According to r2SCAN with a full core hole, an O atom (neighbours Ga at 1.83 Å (which has 4 O), Zn at 1.90 Å (4 O), In at 2.17 Å (5 O)) in a-InGaZnO₄ (pristine, quenched model 4, 1 eV broadening, energies calibrated against the measured ZnO peak) (remark: not checked against measurements; a learned potential made the glass) has an oxygen K-edge photoabsorption cross section at peak 1 of 3 of 0.99 Mb, a σ_abs at O K-edge peak 2 of 3 of 0.88 Mb and a photoabsorption cross-section σ at the 3rd of 3 O K-edge peaks of 0.35 Mb.
At the r2SCAN with a full core hole level, an O atom (neighbours Zn at 1.93 Å (which has 5 O), In at 2.10 Å (6 O), In at 2.12 Å (6 O)) in amorphous In-Ga-Zn oxide (In:Ga:Zn = 1:3:2) (defect-free, quenched sample 3, 1 eV broadening, energy scale calibrated to ZnO's measured peak) (remark: not checked against measurements; a learned potential made the glass) shows an oxygen K-edge photoabsorption cross section at peak 1 of 4 of 0.76 Mb, a σ_abs at O K-edge peak 2 of 4 of 0.97 Mb, a photoabsorption cross-section σ at the 3rd of 4 O K-edge peaks of 0.63 Mb and an O K-edge NEXAFS peak height (absolute cross section, 4th of 4 peaks) of 0.44 Mb.